DFT results

calcium magnesium tungstate (P2_1/c), Nb_W center; r²SCAN with HSE06 band edges; unpaired electrons (charge +1): 0.00; unpaired electrons (charge 0): 1; unpaired electrons (charge -1): 0.00
baddeleyite-type TiO2 (P21/c), C on O's site, site 4e at 0.05 0.74 0.54; r²SCAN with HSE06 band edges; transition level above valence band (+4/+3): 2.37 eV; transition level below conduction band (+4/+3): 1.47 eV
tellurium(VI) oxide (R-3c), Li_i center; r²SCAN with HSE06 band edges; transition level above valence band (+1/0): 2.88 eV; transition level below conduction band (+1/0): 0.05 eV
SrSi7N10 (Pc), N_Si center, 2a position with (x, y, z) = (0.65, 0.38, 0.28); HSE06 (remark: further charges may be stable); transition level above valence band (+1/0): 1.33 eV; transition level below conduction band (+1/0): 3.99 eV; transition level above valence band (0/-1): 2.55 eV; transition level below conduction band (0/-1): 2.78 eV; transition level above valence band (-1/-2): 3.38 eV; transition level below conduction band (-1/-2): 1.94 eV
AgMg2GaS4 (I-42m), Mn on Mg's site; r²SCAN with HSE06 band edges (remark: Its formation energy is below zero at every Fermi level, so either the crystal takes up this defect in bulk, or a competing phase that would limit it isn't listed); transition level below conduction band (+1/0): 2.80 eV
MgCd4Te5 (I-4m2), Mg vacancy, in the growth that favours it most; r²SCAN+rVV10 with HSE06 band edges (remark: further charges may be stable); formation energy with Fermi level in mid gap: 1.30 eV
BaP3 (C2/m), Se_P center, 8j site at (0.08, 0.27, 0.71); r²SCAN+rVV10 with HSE06 band edges; emission width at 300 K (hole capture at charge 0): 0.37 eV
hexagonal La2O3 (P-3m1), Y on La's site next to a vacancy of La; r2SCAN (remark: the host may rearrange around Y_La–v_La(-1)); transition level above valence band (-1/-3): 0.88 eV
DyAl3Cl12 (P3_112), O_Cl center, direct coordinates 0.28 0.13 0.38, Wyckoff symbol 6c; r²SCAN+rVV10 with HSE06 band edges; emission width at 300 K (electron capture at charge 0): 0.66 eV
trisodium trithioarsenite (P2_13), Va_Na center, 4a position with (x, y, z) = (0.08, 0.08, 0.08); r²SCAN with HSE06 band edges (remark: further charges may be stable); unpaired electrons (charge 0): 1; unpaired electrons (charge -1): 0.00
ZnBeSe2(100) surface (P-4m2), terminated by ZnSe over BeSe, from the bulk band edges; HSE06; ionization energy: 6.13 eV
eta2-CuAl, dilute Ti dopant; r2SCAN (remark: it replaces Al; with a chemical potential of -0.26 eV for the replaced atom); heat of solution from its element: 0.39 eV
Ba3SnP3 (P2_1/c), N_P center, on the 4e position, fractional coordinates 0.34, 0.03, 0.08; r²SCAN+rVV10 with HSE06 band edges (remark: further charges may be stable); zero phonon line (hole capture at charge -2): 0.93 eV; relaxation energy (hole capture at charge -2): 0.39 eV; mean phonon energy (hole capture at charge -2): 25 meV; lower bound on the Huang Rhys factor (hole capture at charge -2): 16.0; classical barrier to nonradiative capture (hole capture at charge -2): 0.18 eV; emission peak if radiative (hole capture at charge -2): 0.54 eV
B-ditantalum pentoxide, neutral Va_O center, 8f site at (0.11, 0.45, 0.98), O-rich conditions; r2SCAN; formation energy: 6.63 eV
Ni0.083Mg0.917Ta2O6 (P42/mnm), random alloy; r²SCAN+U; mixing energy: 0.0 meV/atom; interaction parameter: -0.001 eV per shared site; net spin moment: 0.02 μB/atom; density: 7.86 g/cm³; volume above Vegard's law: 0.0 %
C12H12Br2N2Zn(10-1) surface (P-1), terminated by Br (out of H2Br2) over H (out of CH), H, ZnBr (out of ZnCBr), C (out of C2H), half a plane of C2H2, N, CH (out of C2H), N, C (out of ZnCBr), C (out of CH), CH3, CH, C, C2H, CH2, C, H2Br (out of H2Br2) and C, from the bulk band edges; r²SCAN+rVV10; electron affinity: 4.52 eV
zinc-blende SiGe, P_Si–P_Si center, long-range-ordered alloy; HSE06 (remark: P_Si–P_Si can rearrange into a lower defect; shallow levels aren't counted); lowest stable charge: 1 e
InSiTe3 (C2/m), Se_Te center, 8j site at (0.24, 0.17, 0.74), most favorable growth conditions for the defect; r²SCAN+rVV10 with HSE06 band edges; formation energy with Fermi level in mid gap: 0.09 eV
AgIn3P2Te2 (P-4m2), O_P center, at the chemical potential limit most favorable to the defect; r²SCAN+rVV10 with HSE06 band edges (remark: further charges may be stable); formation energy with Fermi level at valence band top (charge 0): 2.56 eV; formation energy with Fermi level at valence band top (charge -1): 2.90 eV
Cs2Li3I5 (C2/m), (001) surface, ending in half a plane of Li over I, from the bulk band edges; r²SCAN+rVV10; ionization energy: 6.40 eV
matlockite-type CaIF (P4/nmm); r²SCAN+rVV10; energy above hull: 0.0 meV/atom; cohesive energy: 4.60 eV/atom; density: 4.31 g/cm³; formation energy with spin-orbit coupling: -3.076 eV/atom
Ba2TmNbO6(111) surface (Fm-3m), terminated by half a plane of Tm over BaO3, from the bulk band edges; r2SCAN (remark: 4f levels left out); ionization energy: 3.25 eV
PtPdAl3 (P-3m1), random alloy; r2SCAN; mean nearest neighbour distances (Pt–Pt): 2.98 Å; mean nearest neighbour distances (Pt–Pd): 2.95 Å; mean nearest neighbour distances (Pt–Al): 2.59 Å; mean nearest neighbour distances (Pd–Pd): 2.93 Å; mean nearest neighbour distances (Pd–Al): 2.60 Å
Y5Al(101) surface (P4/mmm), terminated by Y over Y and YAl; r2SCAN; surface energy: 1.17 J/m2